- ZrMg3S4(10-16) in P63/mmc, #194: r2SCAN E_surf 1.00 J m-2
- PdMgSr(210) in Pnma, #62: r2SCAN E_surf 0.71 J m-2
- Tc2Mo2C3(20-27) in P63/mmc, #194: r2SCAN E_surf 3.40 J m-2
- Pt9As6Te2(110) in Fm-3m, #225: r2SCAN+rVV10 E_surf 0.94 J m-2
- Ga2YLaCa2O8(120) in Pmc21, #26: r2SCAN E_surf 1.19 J m-2
- Ir3Os2Nb3(101) in P42/n, #86: r2SCAN E_surf 2.84 J m-2
- Sc3Zr2Ni5Sn5 in Imm2, (001) surface, no spin: r2SCAN E_surf 1.55 J m-2
- CoNi in R-3m, (01-18) surface: r2SCAN E_surf 2.44 J m-2
- Al9Co2La(11-20) in P6/mmm, #191, ISPIN = 1: r2SCAN E_surf 1.50 J m-2
- WTa7Ge16(211) in P222, #16: r2SCAN E_surf 1.18 J m-2
- Th5Mn2Ni2N9(019) in Immm, #71: r2SCAN+rVV10 E_surf 1.82 J m-2
- MgCa3O(211) in Pm-3m, #221: r2SCAN E_surf 0.72 J m-2